First-principles data

Q: What does r²SCAN give for a Zn atom (bonded to 4 O; 3.57 Å from the defect) at an O vacancy (charge 0; the missing O was bonded to 1 In, 1 Ga and 2 Zn; nearest metals Ga at 1.7 Å, In at 1.9 Å, Zn at 2.0 Å, Zn at 2.6 Å and Ga at 2.8 Å) in amorphous phase of In-Ga-Zn-O with 2:1:3 cation stoichiometry (remark: not checked against measurements; a learned potential made the glass; it may ionize in a larger cell; with the core hole its sign may differ)?
A: The Zn 1s XPS binding energy shift (initial-state approximation) referenced to the mean of all Zn sites in the defect-free film is 0.25 eV and the initial-state ΔBE(Zn 1s) vs. the same atom without the defect is 0.22 eV.

Task: estimate the ωB97X-D3(BJ) result for the gas-phase IrCl3 + H2 → IrH2Cl3 oxidative addition transition state (triplet-state reaction, step 2 out of 2).
Answer: unsigned imaginary frequency ν_i 1830 cm^-1, net Hirshfeld charge on the first reactant moiety -0.08 e and net spin population on the first reactant fragment 1.94

Task: estimate the HSE result for an O atom (bonded to 4 Al at 1.88 to 2.15 Å; 1.8 Å into the amorphous Al2O3 from the interface) in a stack of Al2O3/As-terminated In0.5Ga0.5As(001) (remark: one small model of the interface; the alloy is an ordered stand-in).
Answer: IAO-derived net atomic charge q(O) in the ground state -0.87 e

Q: What does r2SCAN+rVV10 give for Fe adatom on suspended single-layer 1H-MoS2 with a single Re_Mo substitution (at its landing site)?
A: The net Bader charge of Fe is 0.68 e, the Fe magnetic moment (Hirshfeld) is 2.02 Bohr magnetons, the total spin magnetic moment is 1 Bohr magnetons, the r_min(Fe–S) is 2.09 Å and the r_min(Fe–Re) is 2.52 Å.

Task: estimate the ωB97X-D3(BJ) result for the AlH(CH3)I···Al(CH3)I2 product complex formed by gas-phase ligand exchange between AlH(CH3)2 and AlI3 (S = 0).
Answer: interatomic distance R(Al-C) for the bond cleaved during the reaction 4.15 Å, Mayer bond order of the reaction's scissile Al–C bond 0.00, interatomic distance R(Al-I) for the bond cleaved during the reaction 4.40 Å, Mayer bond order of the reaction's scissile Al–I bond 0.00, separation of the aluminum and iodine atoms between which the reaction forms a bond 2.46 Å and Mayer bond order of the Al–I bond formed in the reaction 1.17

Task: estimate the r2SCAN+rVV10 result for a single Al atom adsorbed on unsupported monolayer h-BN with an O-substituted B vacancy (3 rim sites occupied by O) (initial adsorption site, periodic layer of 71 atoms per supercell).
Answer: highest occupied molecular orbital (HOMO) energy with respect to the vacuum on the atom's side of the sheet -3.13 eV and lowest unoccupied molecular orbital (LUMO) energy with respect to the vacuum on the atom's side of the sheet -1.69 eV

Q: What does BEEF-vdW + harmonic transition-state theory on rescaled rev-vdW-DF2 geometries and vibrations give for near-surface diffusion of atomic H into the Mo(110) slab (H areal density 1.8 × 10¹⁴ cm⁻², depth 0–2.15 Å → 2.15–4.3 Å, lowest-energy subsurface site in each range, w/o tunneling)?
A: The log10 k (k in s⁻¹) at 200 °C is 10.8, the log10 k (k in s⁻¹) at 300 °C is 11.2 and the log10 k (k in s⁻¹) at 400 °C is 11.6.

Q: What does HSE06 on r2SCAN geometries give for an O atom (bonded to 3 In and 1 Zn at 1.94 to 2.18 Å) in amorphous InGaZnO4 of low density (5.53 g/cm³) (defect-free, quenched sample 8) (remark: such values missed their lab check; a learned potential made the glass)?
A: The oxygen-17 quadrupolar coupling C_Q is -2.40 MHz.

Q: What does r2SCAN+rVV10 give for a C atom (bonded to O and 2 C) of intact adsorbed acetone on clean α-Al2O3(0001) (θ = 0.73 nm⁻²)?
A: The bond distance R(C–O) is 1.24 Å, the shortest C–C bond is 1.48 Å, the longest C–C bond length is 1.49 Å and the z − z(top heavy atom of the adsorbate-free surface) is 3.0 Å.

Task: estimate the r2SCAN+rVV10 result for 4H-SiC(0001), with one H on each top Si atom, after adsorbing 12.2 H per nm² (0.98 nm² supercell) (remark: a rebuilt layer, which a real surface needn't reach; on the hexagonally stacked one of this polytype's two terraces).
Answer: mean Bader charge before the modification, lifted surface C bonded to 1 H of the added atoms -2.89 e, post-modification mean Bader charge, lifted surface C bonded to 1 added H -1.49 e, mean d(C–Si) of intact back bonds before modification (lifted surface C bearing 1 added H) 1.879 Å and average length of the intact C–Si back bonds after surface modification (lifted surface C bonded to 1 added H) 1.875 Å

Q: What does HSE06 on r2SCAN geometries give for an O atom (bonded to 2 Ga and 2 Zn; to 1 Ga and 3 Zn without the defect; 3.84 Å from the defect) at interstitial H (charge +1; as a hydroxyl; nearest metals Zn at 2.3 Å, Ga at 2.5 Å, In at 2.7 Å, Zn at 2.8 Å and Ga at 3.0 Å) in amorphous phase of In-Ga-Zn-O with 1:2:1 cation stoichiometry (remark: such values missed their lab check; a learned potential made the glass; includes a lasting rearrangement of the glass; the sign means little, as η is near 1)?
A: The oxygen-17 quadrupolar coupling C_Q is 2.41 MHz.

Task: estimate the rev-vdW-DF2 result for the band of the bend of CH bonded to two C and Ru (mixed with the C-C stretch of CH bonded to two C and Ru; skeletal bend at CH bonded to two C and Ru; the highest in wavenumber of 6 such; 2 modes per cell) at the reacting site after the step Si-H* + RuCp2 → Si-Ru(C5H5)* + CpH on Si(100)-(2×1):H with one H bonded to each Si of every dimer (1.2 nm² surface cell) (remark: not checked against measurements; the product may have lower forms).
Answer: per-cell infrared absorption intensity for light polarized normal to the surface 0.2 km/mol

Q: What does HSE06 on r2SCAN geometries give for an In atom (bonded to 6 O; 2.97 Å from the defect) at interstitial H (charge -1; as a hydroxyl; nearest metals In at 2.6 Å, In at 2.7 Å, In at 3.0 Å, In at 3.2 Å and In at 3.2 Å) in amorphous form of In2O3 (remark: such values missed their lab check, which had only other elements; a learned potential made the glass; it may ionize in a larger cell; metals trap two of the electrons, and in HSE06 such forms are almost never as stable as charge +1; includes a lasting rearrangement of the glass; the sign means little, as η is near 1)?
A: The ¹¹⁵In nuclear quadrupole coupling constant (C_Q) is 216 MHz.

Q: What does optB88-vdW//r2SCAN+rVV10 give for bis(ethylcyclopentadienyl)ruthenium adsorbed on a full inhibitor layer of butanethiol (bound by BuSH + OH* → C4H9S* + H2O; 3.1 per nm²) on amorphous Ta2O5 with 4.7×10¹⁴ OH/cm² (surface cell area 1.27 nm²) (remark: not checked against measurements; one patch of a glass that a learned potential made; the slab has a lower form)?
A: The molecular ΔE_ads (negative for binding) is -1.07 eV.

Task: estimate the PBE0-D3(BJ)//ωB97X-D3(BJ) result for the gas-phase dissociative ionization e⁻ + AlMe(NHtBu) → Al(NHtBu)⁺ + CH3 + 2 e⁻ (remark: not checked against measurements).
Answer: thermochemical threshold E_th(0 K) 9.41 eV

Task: estimate the HSE06 ΔSCF on r2SCAN+rVV10 geometries result for a C atom (bonded to H, 2 C and Zr; one of 10 alike) of gaseous bis(cyclopentadienyl)dimethylzirconium (ZrCp2Me2) (isolated molecule) (remark: its lab check passed, but lacked some of these elements).
Answer: C 1s CEBE (vs. vacuum, calibrated to one measured line) 290.18 eV and C 1s core-level shift with respect to C bound to 4 H atoms in gaseous CH4 -0.66 eV

Q: What does ωB97X-D3(BJ) give for gaseous NiH(acac) (name: (acetylacetonato)hydridonickel)?
A: The centre-to-ligand Ni–H distance is 1.535 Å, the centre-to-ligand Ni–O distance is 1.906 Å, the H–Ni–O valence angle is 122 ° and the O–Ni–O angle is 97 °.

Task: estimate the HSE06 on r2SCAN geometries result for a Zn atom (neighbours O at 1.88, 1.90, 1.94 and 2.22 Å; H at 1.85 Å; nearest metal Zn at 2.88 Å; 1.85 Å from the defect) at interstitial H (charge 0; as H on metal; nearest metals Zn at 1.8 Å, Zn at 1.8 Å, In at 3.6 Å, In at 3.6 Å and Zn at 3.6 Å) in a-InZnO (In:Zn = 1:1) (remark: a learned potential made the glass; this form is never the stable one in HSE06).
Answer: s-orbital spin population in the atom's PAW sphere -0.010 electrons, atomic p spin population (PAW sphere) 0.003 electrons and d-projected spin population within the atomic PAW sphere 0.052 electrons

Task: estimate the transition-state theory on optB88-vdW//r2SCAN+rVV10 result for the reaction [C4H9O3P]H* + Hf(MeCp)2Me(OMe) → [C4H9O3P]Hf(MeCp)2(OMe)* + CH4 (Hf(MeCp)2Me(OMe) = methoxo(methyl)bis(methylcyclopentadienyl)hafnium) at a full inhibitor layer of butylphosphonic acid (bound by BuPO3H2 → PC4H10O3* + ½ H2; 5.4 per nm²) on pristine Cu(111) (at a gas pressure of 10 Pa, in a 1.48 nm² simulation cell) (remark: not checked against measurements; from a constrained structure, not a true saddle; with estimated vibrations).
Answer: log10(k/s⁻¹) from the adsorbed state at 250 °C -34.5

Q: What does ωB97M-V//ωB97X-D3(BJ) give for the F⁻ + SiF2(OAc)⁺ ion-pair channel of gas-phase SiF3(OAc) under electron impact (remark: not checked against measurements)?
A: The thermochemical threshold E_th(0 K) is 9.98 eV.

Q: What does transition-state theory on r2SCAN+rVV10 give for the reaction aniline → C6H6N* + H* (by C-H scission, with the H going to the surface's N) on pristine (100) surface of TiN (at a gas pressure of 10 Pa, in a 1.16 nm² simulation cell) (remark: this method missed its lab check on sticking probabilities; the product can fall back, so it assumes a further step that takes 1 s; with estimated vibrations)?
A: The log10 of the net turnover frequency in s⁻¹ at 150 °C, neglecting competing reactions is -14.9, the log10 of the net turnover frequency in s⁻¹ at 250 °C, neglecting competing reactions is -13.4, the log10 of the net turnover frequency in s⁻¹ at 350 °C, neglecting competing reactions is -13.4 and the log10 of the net turnover frequency in s⁻¹ at 450 °C, neglecting competing reactions is -13.5.

Task: estimate the r2SCAN molecular dynamics result for one impact of a neutral 15 eV He atom on pristine W(100) (incident along the normal, on a line that passes 1.08 Å from W at the top and 1.44 Å from W 1.5 Å below the top, slab at 0 K) (remark: not checked against measurements; one trajectory, not a mean).
Answer: kinetic energy retained by the reflected helium 12.30 eV, E_out/E_in for reflected He 82.0 %, off-normal exit angle of the reflected He projectile 29 ° and change in flight direction of the He projectile on reflection 151 °

Task: estimate the r2SCAN+rVV10 result for a freestanding AlN thin film with (10-10) orientation and 7 cation layers derived from the wurtzite structure (P63mc) (bare surfaces) (remark: not checked against measurements).
Answer: average bond length of 3-fold coordinated surface N 1.80 Å, average net atomic charge (Bader) of surface nitrogen with 3 cation neighbors -2.33 e, average bond length of 4-fold coordinated surface N 1.88 Å and average net atomic charge (Bader) of surface nitrogen with 4 cation neighbors -2.43 e

Task: estimate the r2SCAN+rVV10 result for ZB AlN containing 50% chromium (cation basis) (zero stress, one Al24Cr24N48 special quasirandom structure (SQS)) (remark: the same calculation in HSE06 missed its lab check; an electronic state is unsure; a structure has almost no gap, so the k-mesh may be too coarse).
Answer: calculated E_gap (counting any defect levels) 0.00 eV